Calculated properties

We ran r2SCAN on aluminum arsenide (#216) (isotropic in-plane tensile strain, (111) orientation, out-of-plane lattice spacing optimized) and found that its distance between the Al-As neighbours that the load stretches most (at 10% biaxial strain) is 2.640 Å, its distance between the Al-As neighbours that the load stretches most (at 12% biaxial strain) is 2.681 Å, its distance between the Al-As neighbours that the load stretches most (at 14% biaxial strain) is 2.722 Å, its distance between the Al-As neighbours that the load stretches most (at 16% biaxial strain) is 2.764 Å, its distance between the Al-As neighbours that the load stretches most (at 18% biaxial strain) is 2.806 Å and its distance between the Al-As neighbours that the load stretches most (at 20% biaxial strain) is 2.849 Å.
We ran r2SCAN on a free-standing [2-1-10] NW (diameter 1.18 nm) of Pt2Al3 (#164) (29-atom Al17Pt12 repeat unit) (remark: partly reconstructed from the ideal cut) and found that its density of states at the Fermi level is 0.339 states/(eV atom).
When Sc on Hf's site next to Y on Hf's site in monoclinic HfO2 (P21/c) (charge -1, spin 1/2, about C1 symmetry) is calculated with PBEsol on HSE06 geometries (remark: this charge is never the stable one), the net spin on all the Hf atoms is -0.04 electrons, the net spin on all the O atoms is 1.05 electrons, the net spin on all the Sc atoms is -0.01 electrons and the net spin on all the Y atoms is 0.00 electrons.
When a Ge dangling bond (backed by two Si and one Ge) near the interface of SiO2 on relaxed Si0.5Ge0.5(001) (0.5 Å into the Si0.5Ge0.5 from interface 2, total charge 0, reaction: Ge• + HF → Ge-F + H) is calculated with r2SCAN+rVV10 (remark: one path at one site in one model; the released atom ends up bonded, not free; not checked against measurements), the energy of the initial state relative to the neutral dangling bond alone and HF in the gas is -0.31 eV, the energy of the transition state relative to the neutral dangling bond alone and HF in the gas is 0.78 eV and the energy of the final state relative to the neutral dangling bond alone and HF in the gas is -0.43 eV.
When chromium in an interstitial position in HZO (#2) (ordered phase of the alloy) is calculated with HSE06 (remark: a lower state may be missing; this method missed its lab check), the highest stable charge is 4 e and the lowest stable charge is -1 e.
When Ru at the Σ3 (112) symmetric tilt boundary with a [1-10] tilt axis in fcc rhodium (Rh-site substitution, solute areal density 5.65 nm⁻²) is calculated with LAK + Landauer transport (remark: the same calculation in r2SCAN missed its lab check on pure metals' clean boundaries; the solute hardly binds there; the solute's site lies off the boundary plane; may not be converged), the specific resistance added to the clean boundary's is 0.066 fΩ m², the specific resistance is 0.414 fΩ m², the mean electron reflection probability is 49.1 % and the Landauer conductance per area is 1.187 ×10¹⁵ S/m².
We ran PBEsol on the band of the Si-O stretch of OH bonded to Si (mixed with the bend of OH bonded to Si; motion of the slab's own bonds; 6 modes per cell) at the reacting site after the step Hf-O-H* + TiCl4 → Hf-O-TiCl3* + HCl (earlier: HfCl4 binds at O-H and loses Cl as HCl, then H2O replaces the grafted group's Cl with OH, releasing HCl (three times)) on α-cristobalite SiO2(101) with 4.9 single silanols per nm² (1.6 nm² cell) (remark: not checked against measurements; the product may have lower forms; rough, from few k-points) and found that its infrared intensity (per cell, summed over both in-plane directions) is 580 km/mol.
We ran HSE06 on lithium-site iridium in ferroelectric LN (#161) (remark: spin-orbit coupling matters here, and is left out; less sure for a partly filled d or f shell; the host's gap is unsure) and found that its transition level above valence band (+2/-2) is 4.23 eV, its transition level below conduction band (+2/-2) is 0.90 eV, its transition level above valence band (-2/-4) is 4.72 eV and its transition level below conduction band (-2/-4) is 0.41 eV.